Computed values

## alpha-strontium cyanamide, lithium at the strontium position (Li_Sr), in the growth that favours it most
r²SCAN with HSE06 band edges results
remark: further charges may be stable
defect formation energy at the valence band maximum (q = 0): 2.95 eV
defect formation energy at the valence band maximum (q = -1): 4.31 eV

## Sr6SeS5 in C2/m, Se vacancy
r²SCAN+rVV10 with HSE06 band edges results
remark: further charges may be stable
PL band width W(300 K) for electron capture by the +2 state: 0.39 eV

## Hf3SnO8 in P2, Al on Hf's site, site 1c at 0.5 0.5 0
r²SCAN with HSE06 band edges results
ZPL of the conduction-band-to-defect transition (initial charge state 0): 4.02 eV
Franck–Condon shift for electron capture at charge 0: 1.41 eV
mean phonon energy ħω for electron capture at q = 0: 51 meV
Huang–Rhys factor S (lower bound, electron capture, q = 0): 27.8
classical ΔEb for nonradiative electron capture at charge 0: 1.21 eV
emission maximum assuming radiative electron capture by a center of charge 0: 2.61 eV

## BaCaMgSbP in Cmc2_1, nickel at the magnesium position (Ni_Mg)
r²SCAN+rVV10 with HSE06 band edges results
trap level Et − Ev (1+/0): 0.06 eV
trap depth Ec − Et (1+/0): 1.24 eV
trap level Et − Ev (0/1-): 0.75 eV
trap depth Ec − Et (0/1-): 0.55 eV

## SrNiF6 in R-3m, nickel vacancy defect (Vac_Ni), in the growth that favours it most
r²SCAN with HSE06 band edges results
remark: further charges may be stable
defect formation energy E^f for a mid-gap Fermi level: 6.20 eV

## titanite-type CaGe2O5 in C2/c, calcium on the germanium site (Ca_Ge), site 4a at 0 0 0
r²SCAN with HSE06 band edges results
PL band width W(300 K) for electron capture by the -1 state: 0.68 eV

## ZnGa2SiAs4 in I-42m, (110) surface, ending in Ga2As2 over ZnSiAs2, from the bulk band edges
HSE06 results
valence band maximum below the vacuum level: 5.34 eV

## ordered W0.5Mo0.5S2 in Amm2, sulfur on the molybdenum site (S_Mo), in the growth that favours it most
r²SCAN+rVV10 with HSE06 band edges results
defect formation energy at the valence band maximum (q = +1): 3.51 eV
defect formation energy at the valence band maximum (q = 0): 3.45 eV
defect formation energy at the valence band maximum (q = -1): 4.26 eV
defect formation energy at the valence band maximum (q = -2): 5.63 eV

## BaMo3Te3 in P63/m, Ba and Te on each other's sites, charge: 0
r²SCAN+rVV10 results
antisite pair formation energy (nearby sites): 4.86 eV

## antiperovskite Ti3InC (111) surface in Pm-3m, C termination above Ti3In
r2SCAN results
electron work function: 5.22 eV

## SnSbBS4 (10-1) surface in P2_1, Sn termination above S
r²SCAN+rVV10 results
surface energy σ: 0.18 J/m²

## calcium zirconate (10-14) surface in R-3, O termination above 2 O
r2SCAN results
perpendicular relaxation of the outermost oxygen atoms away from the slab's central plane: -0.12 angstrom